DFT results

Compound	Space group	System	Theory	Remark	Result
Ti$_3$Ni$_3$Ga$_2$B	Amm2, #38	-	PBEsol	-	N(E) within ~0.2 eV of E$_F$ 0.745 states/eV per atom
Al$_2$AsBi	P3m1, #156	-	PET-OMat-S (machine-learned potential)	-	stiffness matrix element C44 20.76 GPa; isotropic Poisson ratio (VRH) 0.283; isotropic aggregate V$_P$ 4.015 km s⁻¹; isotropic aggregate V$_S$ 2.208 km s⁻¹; Debye temperature from elastic constants 240.5 K
MgHgS$_2$	R3m, #160	on the lattice of MgCdS2	PET-MAD-S 1.6 (machine-learned potential)	without LO-TO splitting	highest phonon wavenumber at q = 0 (without LO–TO splitting) 339 cm⁻¹
MgCd2Se3	P3m1	-	PBE	doubtful	static relative permittivity 10